Simulation summary

## PbInCrF6 [P-31c]
r2SCAN+U results
calculated least direct gap: 2.32 eV
calculated band gap with spin-orbit coupling: 1.99 eV

## C13H13AgN4O3S [P-1]
r2SCAN+rVV10 results
electrons per atom (filled shells, N 2p): 3.3
band centre from the valence band top (filled shells, N 2p): -4.59 eV
electrons per atom (filled shells, H 1s): 0.7
band centre from the valence band top (filled shells, H 1s): -6.32 eV
electrons per atom (filled shells, S 3p): 1.4
band centre from the valence band top (filled shells, S 3p): -6.53 eV

## CsC3ON3 [P2_1/c, No. 14]
DFT-r2SCAN results
electrons per atom (filled shells, N 2p): 3.3
band centre from the valence band top (filled shells, N 2p): -4.33 eV

## Mn3NiP4 [Pm]
DFT-r2SCAN results
formation energy: -0.5 eV/atom

## C5H6LiN3O3 [P2_1/c, No. 14]
r2SCAN+rVV10 results
nearest neighbours (O–H): 0.97 Å
nearest neighbours (N–H): 1.01 Å
nearest neighbours (C–H): 1.08 Å
nearest neighbours (C–O): 1.26 Å
nearest neighbours (C–N): 1.33 Å
nearest neighbours (Li–O): 1.98 Å

## Sr2Ag5In5 [Pmmm, No. 47]
DFT-r2SCAN results
colour CIELAB (L*): 85
colour CIELAB (a*): -2
colour CIELAB (b*): 4
colour CIELAB (C*): 4

## K2LiVBr6 [C2/m, No. 12]
r2SCAN+U+rVV10 results
quadrupole coupling size (Li): 0.034 MHz
highest NQR line (Li): 0.018 MHz
field gradient Vzz (V): 6.88 ×10²¹ V/m²
field gradient's asymmetry (V): 0.59
quadrupole coupling size (V): 8.65 MHz
highest NQR line (V): 1.79 MHz

## BaYCoMnO5 [Cm, No. 8]
r2SCAN+U results
plasma frequency: 2.33 eV
rms Fermi velocity: 4.97 ×10⁵ m/s
resistivity times mean free path: 46.7 ×10⁻¹⁶ Ω m²
lowest plasma frequency: 0.07 eV
highest plasma frequency: 2.88 eV
resistivity times mean free path along best axis: 30.9 ×10⁻¹⁶ Ω m²

## Pt2Zn3Ge2 [P63/mmc]
DFT-r2SCAN results
states at Fermi level with spin-orbit coupling: 0.25 per eV per atom

## Na3TaSe2S2 [Fmm2, No. 42]
r2SCAN+rVV10 results
distance to the next valence band: 0.15 eV

## Li2CdNiF6 [R3, No. 146]
r2SCAN+U results
energy above hull: 37 meV/atom
density: 4.51 g/cm³

## BaRhZnGa2 [P4/mmm, No. 123]
DFT-r2SCAN results
bulk modulus: 74 GPa

## Ca6PdAu5 [Cmmm, No. 65]
DFT-r2SCAN results
resistivity times mean free path along worst axis: 10.7 ×10⁻¹⁶ Ω m²

## C18H14F6N2 [P2_1/c, No. 14]
r2SCAN+rVV10 results
electrons per atom (filled shells, F 2p): 5.1
band centre from the valence band top (filled shells, F 2p): -6.08 eV

## Zn2CrTa2O8 [P-1, No. 2]
r2SCAN+U results
electron mass (at 11° from [11−1]): 2.4 m_e
electron mass (at 8° from [111]): 6.0 m_e
electron mass (at 15° from [1−10]): 11 m_e

## AgInTeSe [I2_12_12_1, No. 24]
r2SCAN+rVV10 results
band centre from the valence band top (filled shells, Te 5s): -11.12 eV
electrons per atom (filled shells, Te 5p): 4.5
band centre from the valence band top (filled shells, Te 5p): -2.49 eV
electrons per atom (filled shells, Se 4p): 4.7
band centre from the valence band top (filled shells, Se 4p): -2.91 eV